Computed values

carbon diselenide (space group P42/mnm), under 2 GPa | vdW-DF3-opt1 | calculated energy band gap 1.38 eV
ZrIrCo4 (space group F-43m) | LDA | calculated energy band gap 0.00 eV